First-principles data

scalar-relativistic PBE0 gives an isolated pair of neutral As and Hg atoms (lowest electronic state found, classical scattering by the repulsive part of the potential, by centre-of-mass energy) (remark: not checked against measurements) a MTCS at 100 eV of 4.89 Å², a MTCS at 300 eV of 3.21 Å², a MTCS at 1000 eV of 1.82 Å² and a MTCS at 3000 eV of 1.00 Å².

DFT-PBEsol predicts that titanium-doped Hf$_{0.5}$Zr$_{0.5}$O$_{2}$ in the polar Pca2_1 phase, Ti on 6.25% of cation sites (zero pressure, single Hf$_{15}$Zr$_{15}$Ti$_{2}$O$_{64}$ SQS realization, uniform (no nucleation or domain walls) switching via Pbcm with through-plane O displacement past the cations) (remark: not checked against measurements) has a polarization reversal barrier of 137.8 meV per formula unit, a total energy change on polarization reversal with the dopant configuration frozen of 0.2 meV per formula unit and a half of the polarisation reversal 2P_s along the c-axis of 67.9 μC cm⁻².

ωB97M-V/SMD//B3LYP-D4 gives the first TS of Si-O cleavage (SiO$_{2}$ cluster model Si(OSiH$_{3}$)$_{2}$(OCH$_{3}$)-OSiH$_{3}$, etching species F⁻, aqueous) (3 further explicit waters, etchant at 1 mol/L, associative path; at this point: Si-F forms) a Si-O WBO (bond to leaving group) of 0.70, an IAO charge on the central Si atom of 1.90 e, an intrinsic atomic orbital (IAO) charge of the departing oxygen of -1.00 e and a WBI of the forming Si–F bond of 0.15.

DFT-PBEsol predicts that Sc$_{5}$Si$_{3}$ [P6$_{3}$/mcm] (at the r2SCAN equilibrium geometry) has a ρ₀λ product along a (constant mean free path approximation) of 29.5 ×10⁻¹⁶ Ω m², a resistivity–mean free path product for transport along c, constant-λ approximation of 30.3 ×10⁻¹⁶ Ω m² and a resistivity times electron mean free path (same λ for all states, from the directional mean of the conductivity) of 29.8 ×10⁻¹⁶ Ω m².